Simulation summary

NiAs-type NbS by GFN1-xTB (tight binding) (remark: doubtful: it relaxed to a cell whose proportions differ from the given one's by over 8%) -> D(E) averaged from about 0.2 eV below to about 0.2 eV above E_F 2.241 states/eV per atom, average electron speed at the Fermi level 1.697 10⁵ m/s
Ni3Cu5 [Cm, no. 8], +2.25% isotropic strain within the (001) plane by PBEsol (remark: doubtful) -> D(E) averaged from about 0.2 eV below to about 0.2 eV above E_F 0.789 states/eV per atom